Computed values

Li2BeSiO4 in Pc by diffusion Monte Carlo on cohesion (with LDA's fixed nodes, against r2SCAN) → cohesive energy correction ΔE$_{coh}$ from diffusion quantum Monte Carlo 0.01 eV atom⁻¹
Ca$_4$Cl$_2$Se$_3$ in C2/m by diffusion Monte Carlo on cohesion (with LDA's fixed nodes, against r2SCAN+rVV10) → cohesive energy correction ΔE$_{coh}$ from diffusion quantum Monte Carlo -0.17 eV atom⁻¹
SbScTe$_3$ in Pnma by diffusion Monte Carlo on cohesion (with LDA's fixed nodes, against r2SCAN+rVV10) → cohesive energy correction ΔE$_{coh}$ from diffusion quantum Monte Carlo -0.12 eV atom⁻¹
AlK$_3$Sb$_2$ in Ibam by diffusion Monte Carlo on cohesion (with LDA's fixed nodes, against r2SCAN) → cohesive energy correction ΔE$_{coh}$ from diffusion quantum Monte Carlo 0.03 eV atom⁻¹
silicon diselenide in P2$_1$/c by diffusion Monte Carlo on cohesion (with LDA's fixed nodes, against r2SCAN+rVV10) → cohesive energy correction ΔE$_{coh}$ from diffusion quantum Monte Carlo -0.14 eV atom⁻¹
Ba5Y2Al2ZrO13 in P63/mmc by diffusion Monte Carlo on cohesion (with LDA's fixed nodes, against r2SCAN) → cohesive energy correction ΔE$_{coh}$ from diffusion quantum Monte Carlo 0.01 eV atom⁻¹
AsCa$_2$I in R$\bar{3}$m by diffusion Monte Carlo on cohesion (with LDA's fixed nodes, against r2SCAN) → cohesive energy correction ΔE$_{coh}$ from diffusion quantum Monte Carlo -0.10 eV atom⁻¹
Ba$_2$IP in R$\bar{3}$m by diffusion Monte Carlo on cohesion (with LDA's fixed nodes, against r2SCAN) → cohesive energy correction ΔE$_{coh}$ from diffusion quantum Monte Carlo 0.00 eV atom⁻¹
BaN$_2$Zr in P4/nmm by diffusion Monte Carlo on cohesion (with LDA's fixed nodes, against r2SCAN) → cohesive energy correction ΔE$_{coh}$ from diffusion quantum Monte Carlo 0.00 eV atom⁻¹
alpha-aluminium fluoride in R$\bar{3}$c by diffusion Monte Carlo on cohesion (with LDA's fixed nodes, against r2SCAN) → cohesive energy correction ΔE$_{coh}$ from diffusion quantum Monte Carlo 0.02 eV atom⁻¹
chalcopyrite MgSiAs2 in I-42d by diffusion Monte Carlo on cohesion (with LDA's fixed nodes, against r2SCAN) → cohesive energy correction ΔE$_{coh}$ from diffusion quantum Monte Carlo -0.02 eV atom⁻¹
SiP in C2/m by diffusion Monte Carlo on cohesion (with LDA's fixed nodes, against r2SCAN+rVV10) → cohesive energy correction ΔE$_{coh}$ from diffusion quantum Monte Carlo -0.18 eV atom⁻¹
Ca$_6$O$_8$Zr in Fm$\bar{3}$m by diffusion Monte Carlo on cohesion (with LDA's fixed nodes, against r2SCAN) → cohesive energy correction ΔE$_{coh}$ from diffusion quantum Monte Carlo -0.19 eV atom⁻¹
BaI2·2H2O in C2/c by diffusion Monte Carlo on cohesion (with LDA's fixed nodes, against r2SCAN) → cohesive energy correction ΔE$_{coh}$ from diffusion quantum Monte Carlo 0.04 eV atom⁻¹
Li$_3$P$_{11}$ in R3 by diffusion Monte Carlo on cohesion (with LDA's fixed nodes, against r2SCAN+rVV10) → cohesive energy correction ΔE$_{coh}$ from diffusion quantum Monte Carlo -0.19 eV atom⁻¹
CsO$_4$PSr in P2$_1$/m by diffusion Monte Carlo on cohesion (with LDA's fixed nodes, against r2SCAN) → cohesive energy correction ΔE$_{coh}$ from diffusion quantum Monte Carlo -0.05 eV atom⁻¹
Cl$_2$HRb in I4/mcm by diffusion Monte Carlo on cohesion (with LDA's fixed nodes, against r2SCAN) → cohesive energy correction ΔE$_{coh}$ from diffusion quantum Monte Carlo 0.03 eV atom⁻¹
MgO$_5$Zr$_2$ in Cmcm by diffusion Monte Carlo on cohesion (with LDA's fixed nodes, against r2SCAN) → cohesive energy correction ΔE$_{coh}$ from diffusion quantum Monte Carlo 0.05 eV atom⁻¹
sodium silicide in C2/c by diffusion Monte Carlo on cohesion (with LDA's fixed nodes, against r2SCAN+rVV10) → cohesive energy correction ΔE$_{coh}$ from diffusion quantum Monte Carlo -0.13 eV atom⁻¹
Al$_2$CS in R$\bar{3}$m by diffusion Monte Carlo on cohesion (with LDA's fixed nodes, against r2SCAN) → cohesive energy correction ΔE$_{coh}$ from diffusion quantum Monte Carlo -0.01 eV atom⁻¹
alpha-magnesium nitride by diffusion Monte Carlo on cohesion (with LDA's fixed nodes, against r2SCAN) → cohesive energy correction ΔE$_{coh}$ from diffusion quantum Monte Carlo -0.14 eV atom⁻¹
CsS$_4$Sb$_2$ in P$\bar{1}$ by diffusion Monte Carlo on cohesion (with LDA's fixed nodes, against r2SCAN) → cohesive energy correction ΔE$_{coh}$ from diffusion quantum Monte Carlo 0.05 eV atom⁻¹
barium trisulfide in P$\bar{4}$2$_1$m by diffusion Monte Carlo on cohesion (with LDA's fixed nodes, against r2SCAN) → cohesive energy correction ΔE$_{coh}$ from diffusion quantum Monte Carlo -0.11 eV atom⁻¹
Ca2BeSi2O7 in P-421m by diffusion Monte Carlo on cohesion (with LDA's fixed nodes, against r2SCAN) → cohesive energy correction ΔE$_{coh}$ from diffusion quantum Monte Carlo -0.03 eV atom⁻¹
Ca$_4$H$_5$N in Immm by diffusion Monte Carlo on cohesion (with LDA's fixed nodes, against r2SCAN+rVV10) → cohesive energy correction ΔE$_{coh}$ from diffusion quantum Monte Carlo -0.20 eV atom⁻¹
AlN$_3$SiSr in Cc by diffusion Monte Carlo on cohesion (with LDA's fixed nodes, against r2SCAN) → cohesive energy correction ΔE$_{coh}$ from diffusion quantum Monte Carlo -0.02 eV atom⁻¹
ScI2Cl in C2/m by diffusion Monte Carlo on cohesion (with LDA's fixed nodes, against r2SCAN+rVV10) → cohesive energy correction ΔE$_{coh}$ from diffusion quantum Monte Carlo -0.15 eV atom⁻¹
CaN$_2$Zn$_2$ in P$\bar{3}$m1 by diffusion Monte Carlo on cohesion (with LDA's fixed nodes, against r2SCAN) → cohesive energy correction ΔE$_{coh}$ from diffusion quantum Monte Carlo -0.14 eV atom⁻¹
cubic magnesium phosphide by diffusion Monte Carlo on cohesion (with LDA's fixed nodes, against r2SCAN) → cohesive energy correction ΔE$_{coh}$ from diffusion quantum Monte Carlo -0.11 eV atom⁻¹
wurtzite aluminum nitride by diffusion Monte Carlo on cohesion (with LDA's fixed nodes, against r2SCAN) → cohesive energy correction ΔE$_{coh}$ from diffusion quantum Monte Carlo -0.01 eV atom⁻¹